First-principles data

Ca2YMoO6 (C2/m); r2SCAN+U; K<sub>0</sub> 150 GPa
Na2YPuS4 (P2/m); DFT (r2SCAN); shortest Y–S bond length 2.75 Å; shortest Pu–S bond length 2.80 Å; shortest Na–S bond length 2.91 Å
H1 Na2 P1 (Cmcm); DFT (r2SCAN); effective hole mass parallel to b 1.5 mₑ; hole effective mass along a 1.6 mₑ; hole mass parallel to the c-axis 1.7 mₑ
B6 Cr1 Sc2 (Pbam); DFT (r2SCAN); imaginary dielectric function ε<sub>2</sub> (interband only) at 0.5 eV 40; imaginary dielectric function ε<sub>2</sub> (interband only) at 0.75 eV 22; imaginary dielectric function ε<sub>2</sub> (interband only) at 1 eV 23; imaginary dielectric function ε<sub>2</sub> (interband only) at 1.25 eV 22; imaginary dielectric function ε<sub>2</sub> (interband only) at 1.5 eV 19; imaginary dielectric function ε<sub>2</sub> (interband only) at 2 eV 16
Hf2 Nb2 Pd1 (I4/mmm); DFT (r2SCAN); optical absorption per unit volume of a small spherical particle in water between 400 and 700 nm 13 μm²/μm³; optical absorption per unit volume of a small spherical particle in water between 700 and 1350 nm 4.5 μm²/μm³
Nb5Mo4Co (P4/mmm); DFT (r2SCAN); unscreened Drude plasma energy 5.72 eV; smallest principal Drude plasma energy ħω_p 4.44 eV; energy of the lowest plasmon mode 11.28 eV; localized surface plasmon resonance quality factor −ε<sub>1</sub>/ε<sub>2</sub> at 633 nm 0.16; solar absorptance of an opaque sample 34 %; visible light transmittance of a 10 nm film 18 %
Ti2NbPd (P4/mmm); DFT (r2SCAN); real part of the dielectric constant at a wavelength of 633 nm -13; absorptive part ε<sub>2</sub> of the complex permittivity for 633 nm light 30
Ba1 Mg1 Sr1 Zn1 (P4mm); DFT (r2SCAN); real part of the dielectric constant at a wavelength of 633 nm -4.2; absorptive part ε<sub>2</sub> of the complex permittivity for 633 nm light 12
Cl7 Mo2 O2 Tl1 (P-1); r2SCAN+U+rVV10; Néel temperature 8.7 K; magnetic transition temperature (MFA) 15 K; paramagnetic Curie temperature θ<sub>p</sub> -3.0 K; spin-wave bandwidth 11 meV; maximum spin wave speed c<sub>max</sub> 3.8 km/s; minimum spin-wave velocity 1.3 km/s
Ag4 F9 Ni2 (C2/c); hybrid DFT (HSE06); calculated band-gap energy 0.00 eV
Sc2ZrNi4Ge4 (Immm); DFT (r2SCAN); unscreened Drude plasma energy 2.77 eV; smallest principal Drude plasma energy ħω_p 2.26 eV; energy of the lowest plasmon mode 17.18 eV; solar absorptance of an opaque sample 48 %; visible light transmittance of a 10 nm film 24 %; hyperbolic bandwidth 0.00 eV
Au1 Ga5 (C2/m); DFT (r2SCAN); mean Bader charge on gold atoms -1.06 e; mean Bader charge on gallium atoms 0.21 e
I6 Mn1 Zn2 (C2/m); r2SCAN+U+rVV10; effective hole mass parallel to b 0.28 mₑ; hole effective mass at 12° from the c* axis 10 mₑ
HfPd6Cu (P4/mmm); DFT (r2SCAN); optical absorption per unit volume of a small spherical particle in water between 400 and 700 nm 11 μm²/μm³; optical absorption per unit volume of a small spherical particle in water between 700 and 1350 nm 6.2 μm²/μm³
K1 Mo1 Rb1 S4 (P2<sub>1</sub>/m); r2SCAN+rVV10; n(Rb 4p) per atom summed over filled states 6.0; normalized first moment of the occupied Rb 4p projected density of states about the VBM -9.95 eV; n(K 3p) per atom summed over filled states 6.0; normalized first moment of the occupied K 3p projected density of states about the VBM -12.79 eV; n(Mo 4d) per atom summed over filled states 4.9; n(S 3p) per atom summed over filled states 4.6
Cr1 Ga1 O6 Sb1 (P4<sub>2</sub>nm); r2SCAN+U; n(Sb 5s) per atom summed over filled states 0.7; normalized first moment of the occupied Sb 5s projected density of states about the VBM -8.37 eV; n(Sb 5p) per atom summed over filled states 1.0; normalized first moment of the occupied Sb 5p projected density of states about the VBM -5.01 eV; n(O 2p) per atom summed over filled states 5.0; normalized first moment of the occupied O 2p projected density of states about the VBM -2.94 eV